Relaxed structures from a DFT study of O on N's site at the threading screw (c-type) dislocation in AlN (P63mc)

They can include metastable forms and reference structures, such as a clean host or a free molecule. Learned potentials proposed many of the starting structures, and made any amorphous part.

The defect in the dipole's cell (Al336N335O, charge -1), relaxed in r2SCAN:
672
Lattice="17.0646 -18.8737 2.4891 20.2065 18.8737 -2.4891 0 0 9.9566" pbc="T T T"
N 26.643 11.691 -1.42
N 15.817 14.354 -1.353
N 17.375 11.675 -1.341
N 20.457 11.695 -1.213
N 23.55 11.701 -1.24
N 18.898 14.41 -1.124
N 21.999 14.409 -1.065
Al 14.234 9.881 -1.021
Al 26.671 9.887 -0.873
Al 15.804 7.216 -0.818
Al 17.351 9.886 -0.769
Al 15.79 12.559 -0.846
N 20.427 17.115 -0.828
Al 25.116 7.199 -0.736
Al 20.452 9.892 -0.655
Al 23.559 9.896 -0.689
Al 25.115 12.585 -0.68
Al 18.903 7.19 -0.64
Al 22.009 7.195 -0.611
Al 18.893 12.592 -0.638
Al 22.002 12.591 -0.583
Al 17.315 15.289 -0.555
Al 17.352 4.501 -0.544
Al 23.574 4.501 -0.494
Al 20.459 4.498 -0.448
Al 20.437 15.285 -0.415
Al 18.913 1.808 -0.211
Al 22.027 1.808 -0.194
N 31.137 1.891 -0.141
N 4.905 4.508 -0.115
Al 1.779 0.889 0.064
Al 4.882 0.887 0.078
Al 35.922 0.886 0.087
N 7.974 4.612 0.096
Al 14.133 -0.922 0.209
Al 23.55 -0.871 0.168
Al 7.929 0.93 0.247
Al 32.698 0.939 0.158
N 9.328 2.071 0.17
N 32.806 4.522 0.157
Al 29.603 -1.137 0.426
Al 26.627 -0.911 0.355
N 9.595 7.199 0.409
Al 15.779 -3.578 0.504
Al 6.443 3.596 0.476
N 11.071 -4.494 0.601
Al 25.104 -3.582 0.575
N 11.155 4.494 0.594
N 11.156 9.88 0.555
N 29.774 -4.536 0.681
Al 11.058 1.498 0.674
N 29.67 4.521 0.653
Al 12.674 -3.526 0.828
Al 31.279 3.532 0.831
Al 7.974 6.346 0.811
N 12.708 7.192 0.766
Al 26.618 -6.338 0.919
Al 9.441 3.767 0.883
N 28.18 7.212 0.88
N 14.262 9.879 0.88
Al 28.126 -3.705 1
N 31.303 -1.867 1.037
N 12.872 1.954 1.047
N 26.631 9.89 1.026
N 15.824 12.57 1.049
N 7.976 -4.48 1.052
N 14.282 4.545 1.106
N 26.588 4.539 1.146
N 15.819 7.199 1.082
N 17.367 9.886 1.129
Al 11.134 -6.28 1.177
N 9.557 -1.736 1.217
Al 11.116 6.296 1.173
N 25.069 7.212 1.159
N 20.45 9.896 1.246
N 23.537 9.907 1.21
N 25.09 12.604 1.222
Al 9.573 -8.985 1.314
Al 29.743 -6.311 1.274
N 4.896 -4.469 1.338
Al 29.774 6.29 1.263
N 18.903 7.177 1.26
N 21.991 7.19 1.291
Al 12.675 8.988 1.323
N 18.909 12.605 1.262
N 21.997 12.608 1.316
N 17.368 15.315 1.34
N 17.349 4.468 1.355
N 23.534 4.487 1.408
Al 8.016 -6.295 1.548
Al 9.564 -3.617 1.509
N 6.421 -1.77 1.521
N 28.038 1.879 1.453
N 20.444 4.473 1.453
Al 28.221 8.994 1.466
Al 14.237 11.672 1.468
N 20.453 15.309 1.484
Al 31.277 -3.613 1.577
N 34.352 -1.736 1.567
N 15.775 1.744 1.592
N 25.038 1.785 1.61
Al 12.704 3.674 1.565
Al 14.237 6.337 1.582
Al 15.792 8.996 1.622
N 3.336 -1.763 1.652
N 18.886 1.766 1.69
N 21.987 1.771 1.71
Al 28.167 3.703 1.653
Al 26.648 6.333 1.652
Al 25.1 9 1.723
Al 17.349 11.676 1.736
Al 26.651 11.661 1.663
Al 15.803 14.356 1.704
Al 17.338 6.292 1.821
Al 18.897 8.984 1.801
Al 22 8.995 1.838
Al 23.551 11.693 1.838
Al 6.463 -3.605 1.909
Al 15.776 3.603 1.926
Al 20.447 6.293 1.924
Al 23.552 6.304 1.877
Al 20.446 11.69 1.863
N 17.318 -0.931 2.008
N 20.449 -0.923 2.011
N 1.78 0.93 1.964
N 4.888 0.934 1.983
N 35.921 0.939 1.982
Al 25.104 3.624 1.993
Al 18.886 14.388 1.952
Al 21.996 14.386 2.012
Al 3.347 -3.594 2.062
N 14.107 -0.976 2.13
N 23.581 -0.92 2.075
Al 29.272 0.593 2.064
N 7.934 0.943 2.111
N 32.699 1.013 2.08
Al 18.889 3.599 2.092
Al 21.999 3.603 2.114
Al 7.875 -0.884 2.219
N 26.732 -0.915 2.246
Al 32.717 -0.901 2.166
Al 10.672 -0.724 2.199
Al 14.142 0.944 2.197
Al 20.431 17.077 2.246
N 18.856 -14.373 2.313
N 18.886 -3.609 2.278
N 22.008 -3.606 2.308
Al 4.879 -0.907 2.323
Al 35.915 -0.902 2.328
Al 26.52 0.931 2.32
N 15.729 -14.37 2.39
N 15.763 -3.616 2.399
Al 1.775 -0.904 2.351
Al 17.325 0.909 2.352
Al 20.44 0.912 2.396
Al 23.534 0.923 2.41
N 10.962 0.993 2.429
N 6.463 3.622 2.382
N 17.309 -11.684 2.5
N 20.422 -11.676 2.481
N 18.875 -8.985 2.521
N 17.325 -6.296 2.499
N 20.439 -6.289 2.455
N 25.134 -3.601 2.478
N 23.52 -11.646 2.609
N 15.766 -8.997 2.627
N 21.984 -8.973 2.563
N 23.558 -6.291 2.563
N 14.192 -11.67 2.67
N 25.103 -8.993 2.75
N 14.213 -6.333 2.693
N 12.645 -3.677 2.733
Al 15.755 -1.767 2.741
Al 18.89 -1.779 2.685
Al 22.015 -1.776 2.717
Al 3.334 1.784 2.657
Al 34.354 1.777 2.72
N 9.546 3.693 2.743
N 31.259 3.708 2.731
N 8.019 6.322 2.711
Al 17.297 -15.293 2.845
Al 20.406 -15.293 2.841
N 26.666 -6.316 2.818
Al 6.421 1.786 2.768
N 12.642 -8.983 2.877
Al 20.447 -4.472 2.934
N 28.239 -3.653 2.895
Al 25.16 -1.76 2.858
Al 14.18 -15.294 2.987
Al 18.867 -12.596 3.02
N 11.069 -11.665 2.976
Al 17.34 -4.476 2.978
Al 23.56 -4.468 3.034
Al 9.485 1.847 3.045
Al 4.896 4.485 2.96
Al 15.762 -12.596 3.111
Al 21.964 -12.586 3.077
Al 17.332 -9.897 3.138
Al 20.427 -9.884 3.11
Al 18.889 -7.181 3.078
Al 21.987 -7.17 3.114
N 11.087 -6.293 3.079
N 11.156 6.27 3.074
Al 23.516 -9.868 3.232
N 9.533 -8.976 3.212
Al 15.795 -7.203 3.194
N 29.788 -6.308 3.177
Al 14.25 -4.534 3.181
O 29.944 -1.188 3.226
Al 31.308 1.95 3.243
Al 7.969 4.519 3.227
Al 32.866 4.531 3.206
N 29.733 6.33 3.164
N 12.71 8.961 3.224
Al 12.659 -12.586 3.348
Al 14.227 -9.889 3.313
Al 25.084 -7.191 3.299
Al 26.639 -4.506 3.322
Al 12.734 -1.954 3.319
N 7.957 -6.321 3.449
N 9.425 -3.719 3.379
Al 28.349 -1.865 3.381
N 28.19 9.007 3.366
N 14.275 11.654 3.367
Al 26.633 -9.882 3.486
Al 12.682 -7.197 3.474
N 31.372 -3.595 3.484
N 12.672 3.519 3.463
N 28.072 3.797 3.506
N 14.252 6.265 3.477
Al 9.562 7.186 3.479
N 15.815 8.965 3.521
Al 11.121 -9.89 3.612
Al 28.195 -7.196 3.602
N 26.599 6.359 3.554
N 25.077 9.012 3.623
Al 11.124 9.878 3.635
N 17.382 11.66 3.632
N 26.634 11.682 3.564
N 15.868 14.336 3.591
Al 11.104 -4.506 3.666
N 29.568 1.318 3.688
Al 11.071 4.49 3.69
Al 29.755 4.544 3.742
N 17.353 6.263 3.72
N 18.913 8.968 3.7
N 21.998 8.989 3.739
N 23.547 11.708 3.739
Al 9.568 -7.2 3.834
Al 29.773 -4.524 3.773
N 6.426 -3.571 3.818
N 10.967 -1.376 3.798
N 15.791 3.559 3.817
N 20.448 6.273 3.824
N 23.534 6.29 3.78
N 20.46 11.691 3.764
N 25.074 3.597 3.903
Al 12.663 7.182 3.856
N 18.916 14.395 3.854
N 22.007 14.41 3.914
N 3.337 -3.566 3.961
N 18.892 3.571 3.99
N 21.986 3.577 4.013
Al 28.216 7.216 3.951
Al 14.231 9.871 3.961
N 7.901 -0.867 4.066
N 32.838 -0.831 4.081
N 14.135 0.865 4.113
Al 26.661 9.888 4.109
Al 15.806 12.548 4.124
N 20.456 17.111 4.149
Al 7.965 -4.588 4.167
Al 9.286 -2.051 4.204
N 4.875 -0.873 4.223
N 35.956 -0.867 4.223
N 17.319 0.876 4.245
N 26.524 0.886 4.168
Al 27.946 2.064 4.204
Al 14.202 4.483 4.159
Al 15.78 7.184 4.16
Al 25.088 7.235 4.247
Al 17.347 9.872 4.208
Al 31.256 -1.831 4.273
N 1.787 -0.874 4.25
N 20.435 0.882 4.295
N 23.524 0.889 4.31
Al 12.475 1.768 4.274
Al 26.607 4.619 4.277
Al 18.89 7.184 4.337
Al 20.447 9.89 4.323
Al 23.549 9.907 4.291
Al 18.898 12.582 4.34
Al 25.114 12.59 4.299
Al 4.895 -4.496 4.416
Al 17.32 4.49 4.431
Al 21.995 7.2 4.369
Al 22.002 12.594 4.396
Al 17.344 15.269 4.425
Al 20.44 4.498 4.53
Al 23.543 4.512 4.484
N 15.818 -1.822 4.636
N 18.91 -1.808 4.585
N 22.025 -1.806 4.616
Al 34.362 -1.789 4.617
N 3.372 1.812 4.558
Al 15.718 1.801 4.612
N 34.455 1.843 4.61
Al 20.448 15.283 4.563
N 17.299 -15.256 4.745
N 20.415 -15.259 4.741
Al 3.335 -1.802 4.736
Al 6.424 -1.805 4.655
N 6.51 1.809 4.669
N 20.458 -4.493 4.836
N 25.167 -1.808 4.757
Al 18.872 1.807 4.76
Al 21.985 1.814 4.797
Al 25.078 1.829 4.756
N 14.175 -15.241 4.882
N 18.872 -12.575 4.921
N 17.345 -4.503 4.878
N 23.581 -4.495 4.939
N 9.692 1.853 4.902
N 4.932 4.498 4.863
N 15.755 -12.568 5.011
N 21.981 -12.57 4.978
N 17.331 -9.891 5.038
N 20.437 -9.88 5.011
N 18.893 -7.19 4.979
N 22.004 -7.183 5.016
Al 1.807 0.89 5.042
Al 17.284 -17.089 5.144
N 23.542 -9.877 5.131
N 15.795 -7.221 5.094
N 14.276 -4.607 5.078
Al 17.362 -0.882 5.08
Al 20.462 -0.881 5.085
Al 23.578 -0.876 5.136
Al 4.923 0.883 5.067
Al 35.982 0.893 5.057
N 31.561 2.106 5.053
N 8.053 4.51 5.118
N 32.902 4.628 5.102
N 12.644 -12.529 5.24
N 14.211 -9.87 5.212
N 25.112 -7.208 5.196
N 26.685 -4.533 5.209
N 12.919 -2.068 5.152
Al 14.316 -0.927 5.235
Al 8.12 0.923 5.176
Al 32.943 0.944 5.194
N 28.332 -1.839 5.275
Al 26.719 -0.893 5.335
Al 18.858 -14.395 5.39
N 26.666 -9.897 5.384
N 12.654 -7.194 5.376
Al 18.904 -3.575 5.357
Al 22.01 -3.573 5.386
N 9.608 7.184 5.377
Al 15.751 -14.395 5.467
N 11.092 -9.871 5.512
N 28.234 -7.216 5.5
Al 20.444 -6.273 5.533
Al 15.804 -3.593 5.466
Al 29.878 1.422 5.532
Al 6.469 3.579 5.471
N 11.156 9.865 5.533
Al 17.325 -11.696 5.578
Al 20.42 -11.687 5.558
Al 18.885 -8.984 5.598
Al 21.979 -8.974 5.642
Al 17.348 -6.284 5.573
Al 23.547 -6.275 5.641
N 11.093 -4.491 5.566
Al 25.119 -3.575 5.566
N 11.178 4.492 5.584
N 29.741 4.54 5.63
Al 14.226 -11.675 5.744
Al 23.509 -11.672 5.695
Al 15.796 -9.001 5.706
N 9.54 -7.187 5.734
N 29.824 -4.541 5.66
Al 11.187 -1.498 5.651
Al 25.081 -8.991 5.827
Al 14.274 -6.344 5.785
Al 9.575 3.523 5.805
Al 8.013 6.289 5.782
N 12.705 7.178 5.753
Al 26.642 -6.305 5.891
Al 12.806 -3.765 5.863
Al 28.209 -3.612 5.932
Al 31.433 3.753 5.867
N 28.188 7.223 5.852
N 14.263 9.865 5.858
Al 12.68 -8.988 5.955
N 9.374 -1.952 6.017
N 28.08 1.953 6.031
N 14.271 4.478 6.042
N 26.643 9.911 6.009
N 15.849 12.523 6.023
Al 11.124 -11.668 6.062
Al 11.133 -6.294 6.142
N 7.965 -4.542 6.072
N 15.813 7.177 6.055
N 25.081 7.219 6.147
N 17.373 9.865 6.106
N 31.411 -1.86 6.165
N 12.689 1.735 6.208
N 26.621 4.559 6.176
Al 11.113 6.276 6.163
Al 29.781 6.309 6.24
N 18.907 7.172 6.238
N 20.455 9.893 6.225
N 23.543 9.912 6.191
N 18.917 12.594 6.242
N 25.102 12.615 6.198
Al 9.575 -8.982 6.29
Al 29.748 -6.312 6.27
N 4.897 -4.462 6.316
N 17.351 4.471 6.334
N 21.998 7.188 6.27
Al 12.676 8.977 6.303
N 22.004 12.609 6.296
N 17.375 15.293 6.332
N 20.453 4.472 6.432
N 23.55 4.479 6.385
Al 28.229 9.004 6.444
Al 14.24 11.66 6.439
Al 9.543 -3.673 6.536
Al 31.344 -3.68 6.537
N 34.436 -1.773 6.521
N 15.825 1.772 6.516
Al 12.683 3.615 6.498
Al 14.233 6.293 6.536
N 20.462 15.308 6.462
Al 8.011 -6.332 6.55
N 3.358 -1.76 6.638
N 6.471 -1.74 6.552
Al 28.214 3.653 6.587
Al 15.791 8.981 6.596
Al 26.674 11.694 6.641
N 18.907 1.77 6.662
N 22.015 1.772 6.696
N 25.145 1.763 6.653
Al 26.666 6.347 6.653
Al 25.11 9.012 6.705
Al 17.364 11.65 6.717
Al 15.84 14.28 6.708
Al 29.964 -0.976 6.823
Al 17.341 6.291 6.799
Al 18.904 8.977 6.78
Al 22.007 8.994 6.817
Al 20.455 11.687 6.842
Al 23.562 11.699 6.816
Al 6.47 -3.598 6.888
N 1.815 0.931 6.944
Al 15.784 3.607 6.903
Al 20.453 6.291 6.903
Al 23.562 6.301 6.855
Al 18.901 14.379 6.932
N 17.326 -17.054 7.042
Al 3.354 -3.591 7.044
N 17.358 -0.93 6.986
N 20.462 -0.922 6.987
N 23.575 -0.927 7.034
N 4.936 0.936 6.963
N 35.989 0.939 6.961
Al 25.129 3.617 6.98
Al 22.008 14.388 6.991
N 14.31 -0.942 7.101
N 32.965 0.943 7.052
N 8.144 0.979 7.096
Al 18.898 3.601 7.067
Al 22.013 3.603 7.097
Al 8.102 -0.941 7.162
N 26.718 -0.935 7.235
Al 32.902 -0.894 7.165
Al 11.58 0.715 7.187
N 30.088 0.746 7.15
Al 14.373 0.884 7.212
Al 20.444 17.076 7.226
N 18.875 -14.372 7.291
N 18.897 -3.609 7.258
N 22.009 -3.608 7.287
Al 1.798 -0.903 7.331
Al 4.919 -0.904 7.307
Al 35.958 -0.903 7.304
Al 17.365 0.911 7.327
Al 26.817 0.983 7.277
N 15.762 -14.357 7.367
N 20.443 -6.294 7.434
N 15.784 -3.619 7.372
N 11.279 -1.002 7.414
Al 20.464 0.912 7.373
Al 23.589 0.916 7.376
N 6.486 3.619 7.366
N 17.322 -11.678 7.478
N 20.434 -11.681 7.46
N 18.882 -8.987 7.499
N 21.991 -8.985 7.542
N 17.334 -6.298 7.475
N 23.556 -6.299 7.541
N 25.123 -3.61 7.465
N 23.543 -11.681 7.592
N 14.219 -11.636 7.645
N 15.776 -8.986 7.607
Al 3.364 1.785 7.633
N 25.102 -9.012 7.724
N 14.229 -6.319 7.686
N 12.701 -3.693 7.723
Al 18.91 -1.779 7.668
Al 22.017 -1.775 7.693
Al 6.495 1.769 7.704
Al 34.439 1.784 7.737
N 9.605 3.677 7.711
N 31.313 3.655 7.717
N 8.032 6.332 7.674
Al 17.319 -15.291 7.824
Al 20.425 -15.295 7.819
N 26.65 -6.36 7.783
N 28.199 -3.764 7.8
Al 15.824 -1.784 7.762
Al 25.124 -1.752 7.819
N 12.648 -8.97 7.856
Al 20.451 -4.476 7.914
Al 31.331 1.759 7.945
Al 4.908 4.479 7.942
Al 14.22 -15.276 7.954
Al 18.876 -12.596 7.999
N 11.087 -11.645 7.965
N 11.091 -6.268 8.044
Al 17.351 -4.482 7.954
Al 23.551 -4.476 8.017
Al 12.762 -1.849 8.032
Al 15.775 -12.585 8.086
Al 21.975 -12.597 8.059
Al 17.337 -9.894 8.118
Al 20.432 -9.889 8.089
Al 18.893 -7.183 8.057
Al 21.988 -7.18 8.093
N 11.161 6.292 8.065
N 29.732 6.273 8.139
Al 23.523 -9.893 8.209
N 9.539 -8.957 8.191
Al 15.805 -7.196 8.182
N 29.782 -6.329 8.166
Al 14.278 -4.519 8.209
Al 7.998 4.533 8.157
Al 32.88 4.492 8.22
N 12.713 8.973 8.202
Al 12.7 -12.529 8.338
Al 14.238 -9.869 8.295
Al 25.074 -7.215 8.275
Al 26.614 -4.565 8.284
Al 28.091 -2.012 8.318
Al 9.516 1.954 8.294
N 28.196 8.987 8.343
N 14.272 11.66 8.339
Al 12.685 -7.184 8.448
N 7.997 -6.263 8.446
N 31.438 -3.775 8.41
N 9.575 -3.52 8.434
N 12.825 3.719 8.367
N 14.293 6.321 8.437
Al 26.633 -9.899 8.461
N 28.196 3.483 8.51
N 26.646 6.286 8.545
Al 9.564 7.19 8.463
N 15.825 8.986 8.496
Al 11.125 -9.873 8.594
Al 28.188 -7.211 8.582
N 29.84 -1.479 8.555
N 25.094 8.992 8.602
Al 11.123 9.875 8.612
Al 11.175 -4.49 8.664
Al 29.755 -4.524 8.737
Al 11.144 4.505 8.651
Al 29.802 4.463 8.713
N 17.367 6.273 8.702
N 18.916 8.974 8.68
N 22.004 8.986 8.717
Al 9.585 -7.18 8.825
N 6.455 -3.556 8.78
N 11.284 1.372 8.781
N 15.824 3.573 8.813
N 20.459 6.273 8.803
N 23.549 6.278 8.754
Al 12.68 7.198 8.822
N 3.354 -3.565 8.943
N 25.101 3.574 8.871
Al 28.234 7.191 8.94
N 32.901 -0.887 9.034
N 18.914 3.572 8.966
N 22.009 3.576 8.995
Al 8.043 -4.481 9.127
Al 31.485 -2.058 9.148
N 8.109 -0.862 9.078
N 14.351 0.867 9.058
Al 9.766 -1.766 9.238
N 1.802 -0.875 9.23
N 4.925 -0.872 9.2
N 35.969 -0.872 9.206
N 17.377 0.878 9.226
N 26.757 0.88 9.207
Al 12.963 2.05 9.192
Al 26.692 4.496 9.218
Al 14.283 4.589 9.158
N 20.467 0.881 9.271
N 23.579 0.877 9.269
Al 4.923 -4.484 9.392
N 3.338 1.814 9.532
Al 6.524 -1.797 9.573
N 18.885 -1.805 9.569
N 22.005 -1.804 9.596
Al 34.396 -1.797 9.621
N 6.43 1.826 9.599
Al 28.321 1.821 9.56
N 34.342 1.812 9.642
N 17.317 -15.253 9.726
N 20.431 -15.258 9.719
Al 3.364 -1.799 9.707
N 15.744 -1.807 9.663
N 25.097 -1.808 9.722
Al 15.824 1.808 9.652
Al 25.167 1.809 9.667
N 20.445 -4.492 9.815
N 14.204 -15.245 9.86
N 18.875 -12.571 9.9
N 17.32 -4.495 9.857
N 23.563 -4.502 9.918
N 12.564 -1.854 9.889
N 15.76 -12.563 9.988
N 21.985 -12.575 9.959
N 17.323 -9.882 10.018
N 20.434 -9.88 9.99
N 18.882 -7.186 9.959
N 21.995 -7.185 9.994
Al 17.319 -17.087 10.127
N 23.537 -9.883 10.107
N 15.769 -7.193 10.079
N 14.198 -4.512 10.1
Al 17.328 -0.88 10.069
Al 20.447 -0.881 10.066
N 12.652 -12.554 10.237
N 14.205 -9.871 10.194
N 25.093 -7.23 10.175
N 26.633 -4.604 10.184
N 27.977 -2.08 10.153
N 12.639 -7.19 10.347
Al 18.889 -3.575 10.335
Al 15.763 -14.388 10.443
Al 18.869 -14.392 10.369
N 26.663 -9.898 10.363
Al 21.999 -3.573 10.364
Al 20.423 -11.687 10.536
N 11.088 -9.883 10.492
N 28.222 -7.226 10.483
Al 20.437 -6.272 10.511
Al 17.325 -11.69 10.556
Al 18.881 -8.981 10.577
Al 21.976 -8.975 10.619
Al 17.336 -6.276 10.556
Al 23.539 -6.279 10.618
Al 14.227 -11.679 10.73
Al 23.514 -11.675 10.665
Al 15.784 -8.987 10.686
N 9.542 -7.185 10.722
Al 25.074 -9.002 10.805
Al 14.232 -6.293 10.758
Al 12.674 -8.985 10.934
Al 11.118 -11.69 11.036
N 17.284 -17.06 12.029
